We ran MACE-MPA-0 (machine-learned potential) on the orthorhombic PdNi2B (010) surface (Cmcm) (8.3 Å thick film) and found that its surface energy per unit area is 1.92 J/m². When V_{Pt}⁰ (next to 2 Ni, 8 Pt and 2 Zn) in orthorhombic Pt6NiZn2 (Fmmm) (27-atom host supercell) is calculated with HSE06 (remark: doubtful: the cells may be in different spin or electronic states, so their differences needn't come from the stated change), the N(E) within ~0.4 eV of EF is 0.353 states/eV per atom and the net spin magnetization integrated over the cell is 4.976 μB. We ran GFN1-xTB (tight binding) on Bi_{Sb} (site 2 of 2) in rhombohedral B7P3As2Sb2 (R3m) (1-in-8 replacement) and found that its calculated largest Eg near the Fermi energy is 0.764 eV and its calculated gap between the highest occupied and lowest unoccupied levels is 0.764 eV. We ran HSE12s on the tetragonal FeCoPt (100) surface (I4mm) (5.3 Å thick film) and found that its work function is 4.48 eV. When a 2D sheet of monoclinic In2Ga6Se7S (Cm) (1 ML) is calculated with HSE06+D3, the IP is 6.27 eV. We ran PET-OMat-S (machine-learned potential) on CaAu2Zn2Ga2 (R-3m) and found that its Hill-averaged shear modulus GH is 14.81 GPa, its isotropic Young's modulus in the Voigt–Reuss–Hill (VRH) scheme is 41.36 GPa, its C11 is 123.9 GPa, its C12 is 74.66 GPa, its C13 is 44.78 GPa and its C33 is 68.17 GPa. We ran PET-OMat-S (machine-learned potential) on monoclinic Ti2TaNb8 (C2/m) and found that its incompressibility is 152 GPa. We ran HSE06 on the monoclinic IrCo2Cu2Al5 (010) surface (C2/m) (8.0 Å thick film) (remark: doubtful: it includes the strain energy of another functional's geometry) and found that its surface energy per unit area is 1.82 J/m². We ran r2SCAN on the monoclinic Li4SeO5 (001) surface (C2/c) (15.5 Å thick film) and found that its EA is 2.31 eV. When the monoclinic MgCdSSe (010) surface (Pm) (6.2 Å thick film) is calculated with LDA, the calculated minimum vertical band gap is 2.090 eV. When Zn_{Mg} in monoclinic Ca2MgNi2 (C2/m) (1-in-7 replacement) is calculated with PBEsol, the unit cell dimension a is 6.909 Å, the lattice constant b is 8.705 Å, the unit-cell parameter c is 4.148 Å, the average bond length at the dopant site (4 nearest neighbors) is 2.483 Å and the relative change in mean atomic volume is -1.373 %. We ran PBEsol on the orthorhombic Rb2PdPtO4 (010) surface (Amm2) (12.1 Å thick film) and found that its work function is 3.69 eV. When triclinic BaSc2Se4O12 (P-1) is calculated with HSE06, the calculated largest Eg near the Fermi energy is 5.639 eV and the calculated gap between the highest occupied and lowest unoccupied levels is 5.639 eV. We ran PBEsol on V_{U}⁰ in trigonal Li2UN2 (P-3m1) (30-atom cell, chemical potentials of the pure elements) and found that its defect formation energy is 0.51 eV. When Mg_{i}⁰ in tetragonal MgAg5Zn (P4/mmm) (28-atom host supercell) is calculated with r2SCAN, the N(E) within ~0.4 eV of EF is 0.285 states/eV per atom. We ran SCAN+rVV10 on Hf_{Sb} (site 2 of 2) in a sheet of Bi3InSb2Te9 (1-in-4 replacement) (remark: doubtful) and found that its work function is 4.63 eV. We ran BEEF-vdW on Ag_{Zn} (next to 4 Nb and 8 Zn) in tetragonal ZrNbZn6 (P4/mmm) (1-in-24 replacement) and found that its N(E) within ~0.4 eV of EF is 0.604 states/eV per atom. We ran r2SCAN on the tetragonal Ti2WNi (110) surface (P4/mmm) (6.6 Å thick film) and found that its N(E) within ~0.2 eV of EF is 1.333 states/eV per atom. We ran r2SCAN on Si_{Se} (3-fold site) in monoclinic Bi2Se3O10 (C2/c) (1-in-6 replacement) and found that its substitution energy E_sub is -5.13 eV. We ran PBEsol on tetragonal Ti2Ta5 (I4/mmm) and found that its C33 is 211.7 GPa, its C44 is 56.69 GPa, its Poisson's ratio (Voigt–Reuss–Hill average) is 0.361, its longitudinal sound velocity vl (polycrystalline) is 4.201 km/s, its vt (polycrystal) is 1.960 km/s and its ΘD (elastic) is 253.9 K. We ran BEEF-vdW on trigonal AlGaGe2S6 (P312) and found that its hole conductivity effective mass (directional harmonic mean) is 1.139 m_e and its optical transition energy (median) is 5.410 eV. We ran r2SCAN on V_{Al}⁰ (next to 6 Al and 6 Cu) in rhombohedral Ag2Cu2Al3 (R3m) (28-atom host supercell) and found that its average outward relaxation of the first-neighbor shell around the defect is -0.014 Å and its maximum change in position of a host atom is 0.077 Å. When Nb8As3P5 (Pmm2) is calculated with HSE06, the N(E) within ~0.4 eV of EF is 0.169 states/eV per atom. We ran r2SCAN on La2ScFeO6 (P-1) (remark: not the ground state) and found that its maximum site-projected spin moment is 4.051 μB.